Calculated properties

With DD-RSH-CAM, we obtain for Si on F's site in CaF2 [Fm-3m] (remark: the host's gap may be too wide) a transition level above valence band (-1/-2) of 10.58 eV, a transition level below conduction band (-1/-2) of 2.76 eV, a transition level above valence band (-2/-3) of 11.00 eV and a transition level below conduction band (-2/-3) of 2.34 eV.
With ωB97M-V//ωB97X-D3(BJ), we obtain for the gas-phase ion-pair formation e⁻ + ZrCl3(NCO) → ZrCl3⁺ + NCO⁻ + e⁻ (remark: not checked against measurements) a thermochemical threshold energy at 0 K of 9.37 eV.
Calculations on interstitial Na in tetragonal PbTiO3 [P4mm] with hybrid DFT (HSE06) yield a distance from the Na atom to its nearest neighbour, O (charge +1) of 2.20 Å.
Calculations on the tetragonal polymorph of Hf0.5Zr0.5O2 (P42/nmc) (epitaxial constraint: polar phase (101), biaxial strain +3%, orientation of lowest energy for this phase, 1 SQS, Hf16Zr16O64) with DFT (r2SCAN) (remark: not checked against measurements; the tetragonal cell is distorted, and is tetragonal only on average) yield a shortest edge of the pseudocubic cell of 5.061 Å, a middle edge of the pseudocubic cell of 5.202 Å and a longest edge of the pseudocubic cell of 5.231 Å.
Calculations on Sb single atom + V_S(top) + V_S(bottom), same column, in free-standing 1H-TaS2 monolayer (transition state for permeation through the layer) with rev-vdW-DF2 yield a distance from the sheet's mid-plane of 0.00 Å, a Bader charge of Sb of -0.48 e, a Hirshfeld moment of Sb of 0.00 μB, a net spin moment of 0 μB, a shortest Sb-Ta distance of 2.54 Å and a deformation energy of the sheet of 1.59 eV.
Calculations on wz-Al0.75Sc0.25N containing compensating V_cation (2.08% of cation sites) and V_N (2.08% of N sites) (fully relaxed, single Al35Sc12N47 SQS, single domain) with r²SCAN+rVV10 yield a piezoelectric constant e33 of 2.47 C/m², a piezoelectric constant e31 of -0.63 C/m², a piezoelectric constant e15 of -0.22 C/m² and a piezoelectric constant e31,f of a clamped film of -2.02 C/m².
With DFT (r2SCAN), we obtain for a complex of C on the Si site and F on the O site in α-quartz silica [P3_221] (q = 0, point group C1) a mean distance from C to 3 O neighbours (for the defect's C) of 1.365 Å, a bond length F-Si (at the defect) of 1.577 Å and a net spin moment of 1 μB.
With rev-vdW-DF2, we obtain for CNH(ads) → NH(ads) + C(ads) on Si-terminated NbSi2(10-12) (remark: not checked against measurements; the surface itself rearranges) a reaction energy (each species adsorbed separately) of -0.43 eV.
Calculations on a Ga atom (bonded to 6 O; 4.00 Å from the defect) at an O vacancy holding one H (charge +1; as H on metal; the missing O was bonded to 2 In and 1 Zn; nearest metals In at 1.8 Å, Zn at 1.9 Å, In at 2.1 Å, In at 3.3 Å and Zn at 3.4 Å) in amorphous In-Ga-Zn oxide (In:Ga:Zn = 3:1:1) with HSE06 on r²SCAN geometries (remark: such values missed their lab check; a learned potential made the glass; includes a lasting rearrangement of the glass) yield a quadrupole coupling C_Q of ⁷¹Ga of -26.8 MHz.
With r²SCAN + Landauer transport, we obtain for Cl at the Σ5 (210)[001] symmetric tilt grain boundary in fcc Rh (substituting for Rh, 3.1 solute atoms per nm²) (remark: this method missed its lab check on pure metals' clean boundaries; may not be converged) a specific resistance added to the clean boundary's of 0.188 fΩ m², a specific resistance of 0.497 fΩ m², a mean electron reflection probability of 53.9 % and a Landauer conductance per area of 1.085 ×10¹⁵ S/m².
Calculations on an In atom (bonded to 5 O; 3.97 Å from the defect) at an O vacancy holding one H (charge -1; as H on metal; the missing O was bonded to 1 In and 2 Zn; nearest metals Zn at 1.2 Å, In at 1.9 Å, Zn at 2.1 Å, Ga at 3.1 Å and Zn at 3.7 Å) in a-InGaZnO4 at a low density of 5.53 g/cm³ with LAK on r²SCAN geometries (remark: such values missed their lab check, which had only other elements; a learned potential made the glass; metals trap two of the electrons, and in HSE06 such forms are almost never as stable as charge +1; includes a lasting rearrangement of the glass) yield a quadrupole coupling C_Q of ¹¹⁵In of -143 MHz.
Calculations on the intermediate in the aqueous cleavage of the Si-H bond of SiH(SiH3)2-H (a cluster model of silicon) by water (4 further explicit waters, in pure water, associative path; at this point: adduct) with ωB97M-V/SMD//B3LYP-D4 yield a Si-H Wiberg bond order (bond to the leaving group) of 0.73, an intrinsic atomic orbital charge on the central Si of 0.40 e, an intrinsic atomic orbital charge on the leaving H of -0.29 e and a Si-O Wiberg bond order (new bond) of 0.34.
With B2GP-PLYP-D3(BJ)//ωB97X-D3(BJ), we obtain for the gas-phase dissociation VO(OiPr)3 → VO(OiPr)2 + OiPr (remark: not checked against measurements) a bond dissociation energy at 0 K of 4.26 eV.
With r²SCAN+rVV10//rev-vdW-DF2, we obtain for the elementary step Mo(NH)(CO)* → Mo(CO)* + NH* on the Mo/N termination of β-Mo2N(001) (remark: the same calculation in rev-vdW-DF2 missed its lab check) an activation barrier from the adsorbed reactant of 1.05 eV.
With r²SCAN+rVV10 with HSE06 band edges, we obtain for interstitial Co in In3AlAs4 [P-43m] (an ordered alloy) (remark: a lower state may be missing; a charge may not be stable) a zero phonon line (electron capture at charge +2) of 0.84 eV.
With r²SCAN+rVV10, we obtain for tetragonal (P42/nmc) ZrO2 with Lu on 6.25% of the cation sites and compensating vacancies on 1.56% of the O sites (stress-free, one quasi-random Zr30Lu2O63 cell) a density of 6.328 g/cm³ and an effective polar phonon frequency of 227 cm-1.